Crystal, System, Theory, Remark, "Solute binding energy relative to an interstitial site in bulk Si, negative if bound [eV]"
interstitial Cu at the Σ5 (001) twist grain boundary in diamond-cubic Si, "most stable interstitial site, charge 0, one solute atom per 1.48 nm²", r2SCAN meta-GGA, not checked against measurements, -0.57